GeTa2O6 in Cc, monoclinic, Ge self-interstitial (Ge_i)
functional: r²SCAN with HSE06 band edges
remark: further charges may be stable
300 K emission peak width (FWHM) for capture of a CBM electron by the +4 charge state: 0.54 eV

gamma-Mg2GeO4, N substitutional on O (NO)
functional: r²SCAN with HSE06 band edges
free-to-bound emission linewidth at 300 K (hole capture in charge state -1): 0.69 eV

ordered Mg0.25Cd0.75S in P-43m, cubic, S-on-Cd antisite (SCd)
functional: r²SCAN+rVV10 with HSE06 band edges
zero-phonon energy for electron capture at a centre of charge +1: 1.77 eV
Franck–Condon relaxation energy on electron trapping by the +1 charge state: 0.62 eV
average phonon energy for electron capture in charge state +1: 25 meV
classical energy barrier to non-radiative electron capture by the defect in charge state +1: 0.54 eV
peak emission energy Eem for electron capture at charge +1 (if radiative): 1.15 eV
300 K emission peak width (FWHM) for capture of a CBM electron by the +1 charge state: 0.44 eV

Bi3AsS6(10-2) surface in P21/m, monoclinic, outermost layer S, subsurface S and BiAsS2, from the bulk band edges
functional: HSE06
ionization potential (IP): 5.97 eV

Sn2Mg2AsP3(100) surface in C2, monoclinic, outermost layer half a plane of AsP, subsurface MgSn, from the bulk band edges
functional: HSE06
ionization potential (IP): 5.79 eV

CaF2, O diffusing interstitially, fluorite-type, neutral
functional: HSE06
remark: this method missed its lab check
migration barrier in all three dimensions: 0.48 eV

GaLaTe2 in P21/m, monoclinic, H at an interstitial site (H_i)
functional: DD-RSH-CAM
remark: further charges may be stable
trap level Et − Ev (+/-): 0.99 eV
trap depth Ec − Et (+/-): 0.38 eV

LiSi2N3 in Cmc21, orthorhombic, Pr substitutional on Li (PrLi)
functional: r²SCAN with HSE06 band edges
remark: 4f levels left out
trap level Et − Ev (2+/+): 3.92 eV
trap depth Ec − Et (2+/+): 2.59 eV
trap level Et − Ev (+/0): 4.69 eV
trap depth Ec − Et (+/0): 1.81 eV
trap level Et − Ev (0/-): 5.28 eV
trap depth Ec − Et (0/-): 1.22 eV

Nd2Ti2O5S2 in I4/mmm
functional: r²SCAN with HSE06 band edges
n-type doping limit below the CBM: -0.80 eV

diamond cubic Si, substitutional In dopant adjacent to a substitutional Zn dopant (InSi–ZnSi)
functional: r2SCAN
pair binding energy (In_Si′ + Zn_Si^{×} ⇌ (In_Si-Zn_Si)′, energy released on pairing): 1.07 eV

wurtzite GaN, O substitutional on N adjacent to the N self-interstitial (O_N–N_i)
functional: HSE06
remark: the host may rearrange around O_N–N_i(+1)
trap level Et − Ev (+/0): 1.39 eV
trap depth Ec − Et (+/0): 1.80 eV

CuAu2InO6 in C2/c
functional: r²SCAN+rVV10
E above hull: 44 meV/atom
cohesive energy (E_coh): 3.85 eV per atom
ρ: 8.75 g/cm3
ΔHf (incl. SOC): -0.721 eV per atom

Cu2ZnSi0.5Ge0.5S4 in Pmn21, orthorhombic, random solid solution
functional: HSE06
conduction band edge near k = (0, 0, 0.4) relative to the VBM: 2.42 eV
conduction band edge near k = (0, 0.5, 0.34) relative to the VBM: 2.47 eV

CrSrF4(101) surface in I4/mcm, tetragonal, outermost layer F, subsurface Sr, from the bulk band edges
functional: r²SCAN+U
electron affinity: 0.60 eV

ordered Hf0.5Zr0.5O2 in Pc, monoclinic, La substitutional on Zr adjacent to a Ti substitutional on Hf (LaZr–TiHf), chemically ordered alloy
functional: HSE06
M_tot (q = 0): 1 μ_B
M_tot (q = -1): 0 μ_B
M_tot (q = -2): 1 μ_B
M_tot (q = -3): 2 μ_B

ordered Cd0.5Zn0.5S in P-4m2, tetragonal, Cd vacancy (VCd)
functional: r²SCAN with HSE06 band edges
remark: further charges may be stable
zero-phonon energy for electron capture at a centre of charge -1: 1.36 eV
Franck–Condon relaxation energy on electron trapping by the -1 charge state: 0.44 eV
average phonon energy for electron capture in charge state -1: 21 meV
lower limit of the Huang-Rhys parameter for electron capture at q = -1: 20.7
classical energy barrier to non-radiative electron capture by the defect in charge state -1: 0.48 eV
peak emission energy Eem for electron capture at charge -1 (if radiative): 0.92 eV